attack of F⁻(aq) that cleaves the Hf–O linkage in Hf(OSiH$_{3}$)$_{2}$(OH)–OSiH$_{3}$ (a molecular model of hafnium silicate), 1 M etchant, 3 more waters treated explicitly, bond from the metal to the incoming group forms first by ωB97M-V/C-PCM//B3LYP-D4 (remark: this method missed its lab check; the change with temperature is unreliable; the metal has fewer neighbors than in many solids, so may react far more easily than its film; the metal may hold too few waters; ωB97M-V's barriers on metals are below measured ones; forms with a further bridge, which can be much lower, were left out) => log10 of the Eyring rate constant per bond (s⁻¹) at 80 °C and 1 M etchant 1.4
aqueous cleavage of the Si-O bond of SiF-O at a corner of the cube Si8O12, whose other corners bear H (a cluster model of SiO2) by HF, plus 3 explicit H2O, etchant conc. 1 M, proceeding associatively by ωB97M-V/C-PCM//B3LYP-D4 (remark: this method missed its lab check; the change with temperature is unreliable) => log10 of the Eyring rate constant per bond (s⁻¹) at 80 °C and 1 M etchant -0.2